Task: estimate the DFT (PBEsol) result for CaAuF5 [P-1] (+1% biaxial strain in the (001) plane).
Answer: static k value 5.5